First-principles data

At the PBEsol level, RuFe2Pd [P4/mmm] (remark: not the ground state) shows an electronic density of states near the Fermi level (within about 0.2 eV) of 1.584 states/eV per atom, a spin polarisation near the Fermi level of -26.47 % and a highest spin moment of any atom of 2.789 μB.
According to PBE, the Zn_Cu defect in Cu2O [P4_2/nnm] (-1.5% biaxial strain in the (001) plane, 1/16 doping) has a calculated largest energy gap near the Fermi level of 0.270 eV and a calculated ε(lowest unoccupied) − ε(highest occupied) of 0.000 eV. As measured, undoped Cu2O (cuprite, Pn-3m) has a band gap of 2.1 eV.
According to PET-MAD-S 1.6 (machine-learned potential), InAlCTe [R3m] has a c44 of 10.88 GPa.
At the SevenNet-l3i5 (machine-learned potential) level, YAl2N3 [P-3m1] shows a formation energy of -1.16 eV/atom.